Simulation summary

Ru(0001)-p(2×2)-O (θ = 1/4, hcp sites), C atom (bonded to 2 H, C and Ru) of intact adsorbed (2,4-dimethylpentadienyl)(ethylcyclopentadienyl)ruthenium, coverage 0.99 per nm² by PBEsol ΔSCF on r2SCAN+rVV10 geometries (remark: not checked against measurements) -> core-level C 1s binding-energy shift (relative to C bonded to 2 H, C and Ru in gaseous Ru(EtCp)(dmpd), after adding the adsorbate-free surface's work function) 0.06 eV
4H-silicon carbide in P63mc, hexagonal, O interstitial, net spin 1 μB at charge -1 and 0 μB at charge -2, in a metastable form at charge -1 by DD-r2SCAN (remark: one charge is never the lowest (negative U); the carrier changes its orbital on the way; from an extrapolated curve; such barriers missed their lab check, and real ones can be far lower) -> classical hole trapping barrier from configuration-coordinate potential energy curves, defect charge -2 before capture 0.13 eV
GaAs (F-43m) with C on 6.25% of the As sites (1.4×10²¹ cm⁻³), periodic array of neutral dopants, at the undoped r2SCAN lattice, no spin-orbit coupling by LAK on r2SCAN geometries (remark: not checked against measurements) -> Fermi level position below the valence band maximum of the undoped host at the same hole concentration with a jellium background 0.340 eV
initially bare ZrO2(-111) (monoclinic phase), 0.8 O/nm² exchanged, 2 F in for every O out, reaction O(surface) + F2(g) → 2 F(surface) + 1/2 O2(g), 1.33 nm² cell by RPBE//r2SCAN+rVV10 (remark: not checked against measurements) -> average reaction energy from zero to this coverage -4.92 eV
OH on an isolated h-BN monolayer (no support), coverage 0.74 per nm², intact by r2SCAN+rVV10 (remark: not checked against measurements) -> adsorption energy, negative when adsorption is favourable -0.53 eV
Zn-substituted m-phase ZrO2 (P21/c) with a Zn cation fraction of 3.12% and a compensating O-vacancy fraction of 1.56%, clamped to the polar phase's (111) plane at +2% biaxial strain, in its own lowest orientation, one quasi-random Zr31ZnO63 cell by LDA (remark: not checked against measurements) -> shortest pseudocubic lattice parameter 4.930 angstrom, median of the three pseudocubic lattice parameters 5.069 angstrom, longest pseudocubic axis 5.295 angstrom
surface-hydroxylated anatase TiO2(001) (4.7 OH_t/nm²), C atom (in C4H12N, which has no bond to the surface; bonded to 2 H, N and C) of reacted BuNH2 (turned into C4H12N (with H from the slab, with no bond to the surface)), coverage 0.78 per nm² by PBEsol ΔSCF on r2SCAN+rVV10 geometries (remark: not checked against measurements; the real surface's full reconstruction is left out; other products may be lower) -> core-level C 1s binding-energy shift (relative to C bonded to 2 H, N and C in gaseous BuNH2) 0.84 eV
HfZrO4 in Pc, Sb on Hf's site, polar orthorhombic phase, Hf and Zr in alternate (001) planes, charge -2, spin 1/2, about C1 symmetry, nucleus: Zr with 7 O at 2.08 to 2.29 Å, 3.33 Å from the atom with the most spin by PBEsol on HSE06 geometries (remark: hardly checked against measurements for such a metal; this charge is never the stable one; a lower, rearranged state exists; the orbital term is left out, and may be large; the isotropic part lacks core polarization) -> b(⁹¹Zr) (axial hf coupling, A∥ = a + 2b) -8.61 MHz
2H-tungsten disulphide in P63/mmc, hexagonal, Ru-on-W substitution by r2SCAN+rVV10 with HSE06 band edges -> zero-phonon line energy E_ZPL for capture of an electron by the defect with charge +1 1.08 eV, relaxation energy for electron capture in charge state +1 0.17 eV, average vibrational quantum for electron capture by a centre of charge +1 21 meV, HR factor S, lower limit (e⁻ capture, charge state +1) 7.8, classical energy barrier to non-radiative electron capture by the defect in charge state +1 1.26 eV, luminescence band width at 300 K for capture of an electron by the defect with charge +1 0.22 eV
Zn single atom on pristine 1T-phase HfS2 monolayer, free-standing, at the transition state for passing through by r2SCAN+rVV10 -> out-of-plane distance from the centre plane of the sheet 0.08 angstrom, Bader charge on the Zn atom 0.63 e, r_min(Zn–S) 2.13 angstrom, r_min(Zn–Hf) 2.52 angstrom, deformation energy, E_def, of the 2D sheet 3.89 eV
ZrO2 in the polar orthorhombic Pca2_1 structure with Y replacing 6.25% of the cations and O vacancies on 1.56% (compensating) and 3.12% (uncompensated) of the O sites, stress-free, one quasi-random Zr30Y2O61 cell, uniform polarization reversal with the polar and spacer layers swapping roles by r2SCAN+rVV10 (remark: not checked against measurements; an electronic state is unsure) -> end-point energy difference of the switching path (final minus initial) at fixed dopant arrangement 13.7 meV per formula unit, Psp (half the switching charge along c) 51.0 μC cm⁻²
V_O–2F complex near the interface of a-Al2O3 on a-InGaZnO4, 0.2 Å into the amorphous InGaZnO4 from interface 1 by r2SCAN (remark: one site in one model; a lower structure may be missing; not checked against measurements) -> Eb (positive = bound) vs. 2 isolated interstitial F atoms 6.3 Å into a-InGaZnO4, EF at the VBM of a-InGaZnO4 -0.02 eV, BE (positive if bound) vs. 2 separate interstitial F 6.3 Å into a-InGaZnO4, EF at the a-InGaZnO4 gap centre 1.42 eV